Simulation summary

| formula | space group | method | result |
|---|---|---|---|
| orthorhombic CaReO4Cl·2H2O | Cmcm | hybrid DFT (HSE06) | calculated minimum direct band gap 4.73 eV; calculated SOC-corrected band gap 4.57 eV; calculated spin-orbit-corrected direct band-gap energy 4.68 eV |
| tetragonal Gd2Cu2O2TeSe | P4mm | hybrid DFT (HSE06) | calculated minimum direct band gap 1.99 eV; calculated SOC-corrected band gap 1.84 eV |
| CdGa4Sb4S | R3m | GW (G0W0 from r2SCAN) | calculated minimum direct band gap 0.74 eV; quasi-particle pole strength at the valence band top 0.75; Z(CBM) 0.76; calculated SOC-corrected band gap 0.53 eV; calculated spin-orbit-corrected direct band-gap energy 0.53 eV |
| monoclinic C6H16Cl2N2 | P21/c | hybrid DFT (HSE06) | calculated minimum direct band gap 7.22 eV; calculated SOC-corrected band gap 7.01 eV |
| triclinic EuNpO4(OH)·H2O | P-1 | hybrid DFT (HSE06) | calculated minimum direct band gap 2.76 eV |
| C3H9N3O3 | P-1 | hybrid DFT (HSE06) | calculated minimum direct band gap 5.69 eV; calculated SOC-corrected band gap 5.63 eV |
| rhombohedral Ca3Ta4O12F2 | R-3m | hybrid DFT (HSE06) | calculated minimum direct band gap 5.37 eV; calculated SOC-corrected band gap 5.01 eV; calculated spin-orbit-corrected direct band-gap energy 5.24 eV |
| monoclinic BeSnAsP | Cc | hybrid DFT (HSE06) | calculated minimum direct band gap 1.55 eV; calculated SOC-corrected band gap 1.33 eV; calculated spin-orbit-corrected direct band-gap energy 1.49 eV |